| Crystal | Symmetry | System | Method | Remark | Result |
|---|---|---|---|---|---|
| tetragonal AlAgSiO<sub>4</sub> | I-4 | - | DFT (r2SCAN) | doubtful | hole effective mass (harmonic mean over directions) 2.879 m_e |
| CsTlSiCl5Br | Imm2 | - | DFT (r2SCAN) | doubtful | hole effective mass (harmonic mean over directions) 1.458 m_e |
| rhombohedral Rh<sub>3</sub>InSr<sub>2</sub>O<sub>8</sub> | R3m | - | DFT (r2SCAN) | doubtful | hole effective mass (harmonic mean over directions) 2.689 m_e |
| tetragonal Na<sub>2</sub>Cs<sub>2</sub>STe | P4mm | - | DFT (PBEsol) | - | hole effective mass (harmonic mean over directions) 1.018 m_e; G<sub>H</sub> 9.56 GPa; modulus of elasticity (Hill average) 24.55 GPa; C11 34.23 GPa; C12 7.00 GPa |
| tetragonal HgSrF<sub>4</sub> | P4/mmm | 1 + 1 superlattice | HLE17 | doubtful | hole effective mass (harmonic mean over directions) 2.530 m_e |
| rhombohedral CdSrAg<sub>2</sub>Cl<sub>6</sub> | R3 | - | MS1 | doubtful | hole effective mass (harmonic mean over directions) 2.349 m_e |
| monoclinic PbSn<sub>2</sub>Ca<sub>3</sub>Te<sub>6</sub> | C2/m | - | DFT-LDA | - | hole effective mass (harmonic mean over directions) 0.050 m_e; excess enthalpy over a mechanical mixture of P4/mmm CaSnTe<sub>2</sub> and P4/mmm CaPbTe<sub>2</sub> -0.068 meV atom⁻¹ |
| monoclinic PdTeO<sub>3</sub> | P2<sub>1</sub>/m | - | LDA (VWN) | - | hole effective mass (harmonic mean over directions) 1.512 m_e |
| monoclinic Mg<sub>4</sub>PbTe<sub>3</sub>Se<sub>2</sub> | C2/m | - | DFT (r2SCAN) | - | hole effective mass (harmonic mean over directions) 0.430 m_e; highest zone-center phonon frequency of the computed cell 244.0 cm-1 |
| tetragonal CdMgLi<sub>2</sub>Sb<sub>2</sub> | P-4m2 | - | DFT (PBEsol) | - | hole effective mass (harmonic mean over directions) 0.165 m_e; G<sub>H</sub> 25.43 GPa; modulus of elasticity (Hill average) 63.27 GPa; C11 79.10 GPa; C12 17.70 GPa |
| trigonal RhKS<sub>2</sub> | P-3m1 | - | TASK | - | hole effective mass (harmonic mean over directions) 1.350 m_e |
| Rb2Ca2PAs | P4mm | - | DFT-LDA | - | hole effective mass (harmonic mean over directions) 0.930 m_e |
| BSi2P | I-42d | - | DFT (PBEsol) | doubtful: the gap is so narrow that the bands may be inverted | hole effective mass (harmonic mean over directions) 0.292 m_e |
| Ag2CdSiS4 | I-42m | - | DFT-LDA | - | hole effective mass (harmonic mean over directions) 0.846 m_e |
| orthorhombic Al<sub>4</sub>PAs<sub>2</sub>Sb | Pmm2 | - | DFT (r2SCAN) | - | hole effective mass (harmonic mean over directions) 0.349 m_e; G<sub>H</sub> 42.95 GPa; modulus of elasticity (Hill average) 107.8 GPa; Poisson's ratio ν<sub>H</sub> in the Hill approximation 0.254; Vickers hardness (empirical model) 6.486 GPa |
| K4Br3Cl | Imm2 | - | DFT (PBEsol) | - | hole effective mass (harmonic mean over directions) 1.635 m_e; G<sub>H</sub> 3.26 GPa; modulus of elasticity (Hill average) 8.99 GPa; highest zone-center phonon frequency of the computed cell 143.6 cm-1; excess enthalpy over a mechanical mixture of P63/mmc KCl and P63/mmc KBr 3.565 meV atom⁻¹; Poisson's ratio ν<sub>H</sub> in the Hill approximation 0.377 |
| BaSrCa2Sn2 | Pmn21 | - | DFT-LDA | doubtful: the gap is so narrow that the bands may be inverted | hole effective mass (harmonic mean over directions) 0.353 m_e |
| orthorhombic PdRb<sub>2</sub>Cl<sub>3</sub>Br | Amm2 | - | TASK | doubtful | hole effective mass (harmonic mean over directions) 6.038 m_e |
| orthorhombic ordered Sn<sub>0.5</sub>Si<sub>0.5</sub>O<sub>2</sub> | C222<sub>1</sub> | - | WC | doubtful | hole effective mass (harmonic mean over directions) 3.915 m_e |
| monoclinic Ca<sub>6</sub>Se<sub>3</sub>Te<sub>2</sub>S | C2/m | - | MS1 | - | hole effective mass (harmonic mean over directions) 0.463 m_e; excess enthalpy over a mechanical mixture of R-3m Ca<sub>2</sub>SeTe and R-3m Ca<sub>2</sub>SeS 19.09 meV atom⁻¹ |
| trigonal Be<sub>5</sub>CaP<sub>4</sub> | P-3m1 | - | DFT (r2SCAN) | - | hole effective mass (harmonic mean over directions) 0.436 m_e |
| trigonal Zn<sub>4</sub>HgMg<sub>3</sub>S<sub>8</sub> | P3m1 | - | DFT (PBEsol) | - | hole effective mass (harmonic mean over directions) 0.542 m_e; G<sub>H</sub> 22.77 GPa; modulus of elasticity (Hill average) 61.30 GPa; C11 97.65 GPa; C12 51.98 GPa |
| Rb2CdO2 | I4/mmm | - | DFT (PBEsol) | - | hole effective mass (harmonic mean over directions) 1.942 m_e; G<sub>H</sub> 12.20 GPa; modulus of elasticity (Hill average) 31.98 GPa; C11 36.32 GPa; C12 16.21 GPa |
| rhombohedral CdK<sub>4</sub>As<sub>2</sub> | R-3m | at 6 GPa | LAK | - | hole effective mass (harmonic mean over directions) 2.266 m_e |